First-principles data

F⁻ + GeF₂Br⁺ ion-pair channel of gas-phase GeF₃Br under electron impact by r2SCAN-D4//ωB97X-D3(BJ) (remark: not checked against measurements) → thermodynamic threshold energy at 0 K 11.06 eV
gas-phase dissociative electron attachment e⁻ + CoCp(CO)(PH3) → Co(CO)(PH3) + Cp⁻ by r2SCAN-D4//ωB97X-D3(BJ) (remark: not checked against measurements) → thermodynamic threshold energy at 0 K 1.94 eV
reaction cyclo[CH2CH2CH2CHCH]* → cyclo[CH2CH2CHCHCH]* + H* on N-terminated ε-TaN(10-11) by harmonic transition-state theory on r2SCAN+rVV10//rev-vdW-DF2 (remark: the same calculation in rev-vdW-DF2 missed its lab check on barriers) → base-10 logarithm of the forward reaction rate constant in s⁻¹ at 200 °C 6.5, base-10 logarithm of the forward reaction rate constant in s⁻¹ at 300 °C 7.6, base-10 logarithm of the forward reaction rate constant in s⁻¹ at 400 °C 8.5, log₁₀(k_−1/s⁻¹), reverse step, per site with θ = 1 for each reacting adsorbate, T = 300 °C 1.5, log10 γ at 300 °C, γ = reaction probability per gas-surface collision 0.0
the gas-phase dissociation AuCl(NH3)⁺ → Au(NH3) + Cl⁺ by ωB97M-V//ωB97X-D3(BJ) (remark: not checked against measurements) → energy of dissociation at 0 K 8.30 eV
HexSH adsorbed on β-Si3N4(0001) with 6.0 NH2 and 6.0 NH per nm², coverage 0.67 per nm², intact by RPBE-D3//r2SCAN+rVV10 (remark: not checked against measurements) → energy of adsorption, negative when adsorption is favorable -0.65 eV
aqueous cleavage of the Ga-O bond of [Ga(OH)3-OSi(OH)3]⁻ (a cluster model of a silicate of Ga) by water, 3 further explicit waters, in pure water, hydrolysis by PBE0-D3(BJ)/SMD//B3LYP-D4 (remark: this method missed its lab check; includes the metal's uptake of water; the metal may hold too few waters; forms with a further bridge, which can be much lower, were left out) → Gibbs free energy of association of the separated reactants into the reactant complex at 25 °C -6.6 kJ mol⁻¹, Gibbs free energy of activation for Ga–O bond cleavage at 25 °C relative to the separated reactants 66.2 kJ mol⁻¹, Gibbs free energy change from the separated reactants to the product complex at 25 °C 2.2 kJ mol⁻¹
ZnO with 4.17% cation-site Ca doping in the layered-hexagonal (h-BN-type) phase, layers held planar, stress-free, one quasi-random Zn46Ca2O48 cell by r2SCAN+rVV10 → mean qB(Zn) 1.31 e, mean qB(Ca) 1.52 e, mean qB(O) -1.32 e
rutile TiO2 with 2 Y for Ti and 1 O vacancy in 8 formula units, lowest arrangement found, (001) film at +2% biaxial strain, space group Imm2, the ideal rutile cell's axes a ≤ b by DFT-PBEsol (remark: the same calculation in r2SCAN+rVV10 missed its lab check; r2SCAN+rVV10 missed a lab check of how strain shifts anatase's soft mode; undoped rutile TiO2 comes out much too soft) → frequency of the soft mode polarized along a 205 1/cm, soft-mode frequency ωs in the b direction 205 1/cm, polar soft-mode frequency ωSM along c 134 1/cm, a-axis soft-mode contribution normalized to the a-axis ionic dielectric constant 0.57, fraction of the b-axis ionic permittivity due to the soft mode 0.57, relative contribution of the soft mode to the lattice dielectric constant along c 0.20
SiH₂F₂(a) → SiHF₂(a) + H(a) on the Mo(321) facet by harmonic transition-state theory on RPBE//rev-vdW-DF2 (remark: it probably has a faster way to split) → base-10 logarithm of the forward reaction rate constant in s⁻¹ at 200 °C 12.8, base-10 logarithm of the forward reaction rate constant in s⁻¹ at 300 °C 12.8, base-10 logarithm of the forward reaction rate constant in s⁻¹ at 400 °C 12.8, log₁₀(k_−1/s⁻¹), reverse step, per site with θ = 1 for each reacting adsorbate, T = 300 °C 6.3, log10 γ at 300 °C, γ = reaction probability per gas-surface collision 0.0
clean C54-TiSi₂(001) slab, N atom (bonded to 3 C, and to Ti of the surface) of intact adsorbed NMe3, coverage 0.64 per nm² by r2SCAN on r2SCAN+rVV10 geometries (remark: the thin slab distorts; the surface is metastable, as it has a lower form) → N Bader charge (ground state) -1.16 e, final-state partial charge on N from Bader analysis, including the charge of the core hole -1.14 e, ΔN_Bader of the adsorbate (core-hole state minus ground state, overestimates charge transfer) 0.27
threefold-coordinated Si atom bonded to two Si and one O, close to the HfSiO₄/Si(001) interface, 0.7 Å into the Si from interface 1, the upper (001) face of Si against HfSiO4 by DFT-HSE06 (remark: one site in one model) → net spin magnetic moment in charge state -1 0.00 Bohr magnetons, nearest-neighbor distance of the Si atom, to O, charge state -1 1.784 angstrom, atomic charge of Si in the intrinsic atomic orbital basis, charge state -1 0.11 e
sapphire (Al₂O₃), ruthenium interstitial, in its lowest form at each charge by DFT-HSE06 (remark: not checked against measurements) → Ω_rel for q = +1 with EF at the valence-band maximum 16.1 Å³, V_rel (q = +1, EF = CBM) 24.3 Å³
Si(100)-(2×1):Cl with Cl–Si–Si–Cl dimers, N atom (in C4H12N2Sn; bonded to 2 C and Sn; N-C 1.45 Å, N-Sn 2.02 Å) of reacted Sn(NMe2)4 (split into C4H12Cl2N2Sn (with Cl2 from the slab, with no bond to the surface) and 2 × C2H6N (on Si)), coverage 0.85 per nm² by r2SCAN ΔSCF on r2SCAN+rVV10 geometries (remark: its lab check passed, but had no case like this; other products may be lower) → EB(N 1s) (adsorbate-free surface E_vac = 0, calibrated to one experimental line) 403.35 eV
a-InGaZnO (In:Ga:Zn = 3:1:1), O atom (bonded to 2 In, 1 Ga and 1 Zn; 2.89 Å from the defect) at interstitial H (charge -1; as H on metal; nearest metals In at 1.9 Å, In at 1.9 Å, Ga at 2.7 Å, Zn at 3.0 Å and Zn at 3.0 Å) by DFT-r2SCAN (remark: such values missed their lab check; a learned potential made the glass; usually not the lowest form at this charge; includes a lasting rearrangement of the glass) → ¹⁷O quadrupolar coupling constant C_Q 2.66 MHz, EFG asymmetry parameter η 0.75
silicon dangling bond with two N neighbors and one O neighbor, near the interface between Si(001) and Si₂N₂O, 3.5 Å into the amorphous Si2N2O from interface 1, total charge 0, reaction: Si• + HCl → Si-Cl + H by HISS (remark: one path at one site in one model; an end point may not be fully relaxed; more than one step, with one saddle converged; the path dips below its start; not checked against measurements) → Ea,fwd 0.27 eV
gas-phase reaction Zr(MeCp)2Me(OMe) + H2O → Zr(MeCp)Me(OH)(OMe) + MeCpH by transition-state theory on ωB97M-V//PBE0-D3(BJ) (remark: not checked against measurements; the barrier from the reactants' complex may be much higher) → log10 of the pseudo-first-order rate constant in s⁻¹ at 100 Pa of co-reactant and 200 °C -7.6, log10 of the pseudo-first-order rate constant in s⁻¹ at 100 Pa of co-reactant and 300 °C -5.9, log10 of the pseudo-first-order rate constant in s⁻¹ at 100 Pa of co-reactant and 400 °C -4.7
gas-phase reaction Ga(NMe2) → GaH + MeN=CH2 by CCSD(T)//PBE0-D3(BJ) (remark: not checked against measurements) → ΔrH(298 K) 173.8 kJ mol⁻¹
amorphous InGaZnO4 of low density (5.53 g/cm³), In atom (neighbours O at 2.06, 2.06, 2.09, 2.18 and 2.23 Å; nearest metal Zn at 2.89 Å; 3.54 Å from the defect) at an O vacancy holding one H (charge 0; as H on metal; the missing O was bonded to 1 In and 2 Ga; nearest metals Ga at 1.6 Å, In at 2.1 Å, Ga at 2.4 Å, In at 3.5 Å and Zn at 3.5 Å) by DFT-r2SCAN (remark: a learned potential made the glass; this form is never the stable one in HSE06) → s-channel spin population in the atom's projector augmented-wave sphere 0.001 electrons, p-projected spin density integrated over the atomic PAW sphere 0.003 electrons, d-projected spin population within the atomic PAW sphere 0.003 electrons
polar o-ZrO₂ with 18.8% of the cations replaced by Sn, stress-free, one quasi-random Zr26Sn6O64 cell by DFT-HSE06 (remark: not checked against measurements) → unit-cell edge length a 5.358 angstrom, unit-cell parameter b 5.037 angstrom, cell length c 5.102 angstrom
amorphous Si3N4 with 4.3 NH2 and 4.3 NH per nm² versus amorphous SiO2 with 4.1 OH per nm², initial uptake of tricarbonyl(trimethylenemethane)ruthenium after the inhibitor (dimethylamino)trimethylsilane (100 Pa; a full layer wherever it stays), precursor at 10 Pa by transition-state theory on HSE06-D3(BJ)//r2SCAN+rVV10 (no better than guessing on published processes) (remark: r2SCAN+rVV10 missed its lab check on sticking probabilities; first steps on ideal surfaces, not a film's selectivity; one patch of a glass that a learned potential made; the limits are for a further step that takes 1 s or no time; the reference surface relaxed to a lower form; the slab has a lower form; this approach missed its lab check on selectivity; uptake on SiO2 is rough) → lower limit of the base-10 logarithm of the rate of uptake on Si₃N₄ relative to that on SiO₂ at 150 °C 23.1, lower limit of the base-10 logarithm of the rate of uptake on Si₃N₄ relative to that on SiO₂ at 250 °C 17.1, upper limit of log10 of the uptake rate on Si₃N₄ over that on SiO₂ at 150 °C 30.4, upper limit of log10 of the uptake rate on Si₃N₄ over that on SiO₂ at 250 °C 25.5
hydroxylated m-HfO₂(1̄11) slab with 2.3 singly coordinated and 2.3 bridge-bonded OH groups per nm² of surface, O atom (bonded to C and Si; accepting an H bond from O) of intact adsorbed Si(nPr)(OMe)3, coverage 0.76 per nm² by HSE06 ΔSCF on r2SCAN+rVV10 geometries (remark: not checked against measurements) → core-level O 1s binding-energy shift (relative to O bonded to C and Si in gaseous Si(nPr)(OMe)3) -0.52 eV
dehydrated a-SiO₂ (strained, exposed Si sites, 1.4 free OH nm⁻²), C atom (in C6H10; bonded to 2 C, and to O of the surface) of reacted 3-hexyne (inserted into a surface Si-O bond), coverage 0.69 per nm² by r2SCAN+rVV10 (remark: one small patch, and a learned potential made the glass; the surface is metastable, as it has a lower form; other products may be lower) → shortest C–C bond length 1.34 angstrom, longest C–C bond 1.50 angstrom, bond length between adsorbate C and surface O 1.39 angstrom, vertical offset Δz from the highest non-H atom of the pre-adsorption surface -0.3 angstrom
hexagonal GeO₂, substitutional nitrogen impurity at the oxygen site, charge +1, spin 1, about C1 symmetry, nucleus: Ge with 3 O at 1.71 to 1.73 Å and 1 N at 1.93 Å, 1.93 Å from the atom with the most spin by PBEsol on HSE06 geometries (remark: a lower, rearranged state exists) → e²qQ/h of ⁷³Ge -48.4 MHz, atomic spin population (Voronoi partitioning) -0.003 electrons
zircon-type HfSiO₄, pair made of a substitutional yttrium impurity at the hafnium site and a hydrogen interstitial, charge 0, C1 symmetry, local vibrational mode: the highest of 4, mainly a stretch of O-H by DFT-r2SCAN → fraction of the mode's kinetic energy localized on the defect's H atom 0.94, modal KE fraction (O neighbour, 0.99 Å from defect H) 0.06, vibration angle of the defect's H atom with respect to the c-axis 86 degrees